First-principles data

Compound  Theory  Result
center formed by B→C substitution at (-1,0) and (1,2), N→C at (0,1) and (1,1), N→O at (-1,1) and B→Be at (-1,1) in (+2.5, +2.5)%-strained hexagonal BN  ΔSCF with r2SCAN (spin-purified singlet)  ZPL energy 2.397 eV
OV⁰ in strained 3C-SiC with ε = (−1%, −1%, −1%)  VASP (PBE, k-mesh)  ZPL energy 1.154 eV; Huang–Rhys vibronic coupling parameter S 1.46; inverse radiative decay rate 56.2 ns; linear Stark dipole along the z axis -1.06 D
negatively charged NV center in cubic SiC with Ge at three cap sites and strain components of −2%, −2% and +1.5%  VASP (PBE, k-mesh)  ZPL energy 1.036 eV; inverse radiative decay rate 85.2 ns; linear Stark dipole along the z axis 1.28 D